[TASK] La3Ga5O12 in Ia-3d: excess of the minimum direct energy gap over Eg (DFT, TASK functional) = 0.00 eV
[TASK] NaAlSe2 in I4/mcm: excess of the minimum direct energy gap over Eg (DFT, TASK functional) = 0.27 eV